Computed values

| compound | symmetry | case | method | lowest q = 0 optical phonon frequency ν_opt (minus sign if imaginary) [cm-1] |
|---|---|---|---|---|
| ZnBiBr | Cmcm | on the lattice of ZnBiI | HSE06+D3(BJ) | 18.55 |